crystal, symmetry, functional, mean ACBN0 U_p of the most electronegative anion [eV]
O7 Si2 Tl2, C2/m, PBEsol with ACBN0's U's, 8.0
LiHgZn2AlS5, P1, PBEsol with ACBN0's U's, 4.2
Ag1 Na1 O4 Sc2, P-3m1, PBEsol with ACBN0's U's, 5.9